DFT results

* RbKAuAs (P21/m): rev-vdW-DF2 energy of formation -0.51 eV per atom
* Rb2YScS4 (P-3m1): r²SCAN hole mass (harmonic mean over directions) 0.681 m_e